Sr$_2$OI$_2$ (Ibam) | r2SCAN+rVV10 | hole mass (along c) 0.84 m_e | hole mass (along a) 1.4 m_e | hole mass (along b) 3.9 m_e
MgAl$_2$VO$_6$ (P1) | r2SCAN+U | mean Bader basin volume (Mg) 4.5 Å³ | mean Bader basin volume (Al) 3.2 Å³ | mean Bader basin volume (V) 6.9 Å³ | mean Bader basin volume (O) 12.3 Å³
LaYMg3 (Imma) | r2SCAN meta-GGA | mean Bader basin volume (La) 34.5 Å³ | mean Bader basin volume (Y) 24.6 Å³ | mean Bader basin volume (Mg) 27.2 Å³
Ni$_6$OF$_{11}$ (Amm2) | r2SCAN+U | bulk over shear modulus 2.88 | longitudinal sound speed 6.13 km/s | transverse sound speed 2.99 km/s | mean sound speed 3.35 km/s | Debye temperature 448 K | minimum lattice thermal conductivity 1.4 W/(m K)
Y$_4$BiPSe$_2$ (P2/m) | r2SCAN+rVV10 | colour CIELAB (L*) 58 | colour CIELAB (a*) 0.00 | colour CIELAB (b*) -5 | colour CIELAB (C*) 5
RbMn$_3$FeO$_8$ (Cm) | r2SCAN+U shifted to the HSE06 gap | refractive index at long wavelengths 2.42 | electronic permittivity 5.85 | refractive index at 589 nm 2.59 | birefringence at long wavelengths 0.174 | birefringence at 589 nm 0.189 | onset of direct absorption at 1 per μm 2.92 eV
ZrV$_3$C (Pnma) | r2SCAN meta-GGA | states at the Fermi level 0.85 per eV per atom
AcCm3N4 (Amm2) | r2SCAN meta-GGA | net spin moment (with spin-orbit coupling) 20.46 μB per formula unit
TaNbVRh (P4mm) | r2SCAN meta-GGA | permittivity at 633 nm (ε1) -5.3 | permittivity at 633 nm (ε2) 31
ZrTi2Bi (Cmcm) | r2SCAN meta-GGA | electrons per atom (filled shells, Zr 4d) 3.2 | band centre from the Fermi level (filled shells, Zr 4d) -2.12 eV | electrons per atom (filled shells, Ti 3d) 3.0 | band centre from the Fermi level (filled shells, Ti 3d) -1.37 eV | electrons per atom (filled shells, Bi 6s) 1.6 | band centre from the Fermi level (filled shells, Bi 6s) -12.13 eV
LiZr$_5$P$_6$ (C2/m) | r2SCAN meta-GGA | permittivity at 633 nm (ε1) 5.3 | permittivity at 633 nm (ε2) 11
spinel Lu$_2$CdSe$_4$ | r2SCAN+rVV10 | mean Bader basin volume (Lu) 14.5 Å³ | mean Bader basin volume (Cd) 22.2 Å³ | mean Bader basin volume (Se) 34.7 Å³
ZnAlCrS$_4$ (Imma) | r2SCAN meta-GGA | net magnetic moment 0.00 μB per atom
Ba6ZnN2 (C2/m) | r2SCAN+rVV10 | formation energy -0.38 eV per atom
Li2Cu2PaTe4 (C2/m) | r2SCAN+rVV10 | net magnetic moment 0.00 μB per atom
Ti5Te (P-62m) | r2SCAN meta-GGA | electrons per atom (filled shells, Ti 3d) 3.0 | band centre from the Fermi level (filled shells, Ti 3d) -1.37 eV | electrons per atom (filled shells, Te 5s) 1.6 | band centre from the Fermi level (filled shells, Te 5s) -13.50 eV | electrons per atom (filled shells, Te 5p) 4.3 | band centre from the Fermi level (filled shells, Te 5p) -5.64 eV
trigonal NaLi2CeBi2 intermetallic (P-3m1) | r2SCAN+rVV10 | formation energy -0.81 eV per atom
Zn$_3$PAt$_3$ (Pm) | r2SCAN+SOC | valence spin splitting 9 meV | valence spin splitting coefficient α 0.46 eV Å | conduction spin splitting 30 meV | conduction spin splitting coefficient α 0.98 eV Å
KAu(SeO$_4$)$_2$ (C2/m) | r2SCAN meta-GGA | volume 15.0 Å³ per atom
Ti$_2$VAlC (P4/mmm) | r2SCAN meta-GGA | absorption of a small sphere in water (400 to 700 nm) 12 μm²/μm³ | absorption of a small sphere in water (700 to 1350 nm) 4.2 μm²/μm³
SrIrSn$_3$ (I4mm) | r2SCAN meta-GGA | computed band gap 0.00 eV
CaAg$_3$Zn$_2$ (Cmcm) | r2SCAN meta-GGA | quadrupole coupling size (Zn) 5.00 MHz | highest NQR line (Zn) 1.34 MHz
C2H5ClZn (Pbca) | r2SCAN+rVV10 | hole density of states mass 13 m_e | effective density of valence states at 300 K 1.2e+21 per cm³ | distance to the next valence band 0.00 eV
Mg$_3$Pt$_4$Ga (I4/mmm) | r2SCAN meta-GGA | plasma frequency 6.59 eV | rms Fermi velocity 11.8 ×10⁵ m/s | resistivity times mean free path 13.8 ×10⁻¹⁶ Ω m² | lowest plasma frequency 5.96 eV | highest plasma frequency 7.70 eV | resistivity times mean free path along best axis 10.0 ×10⁻¹⁶ Ω m²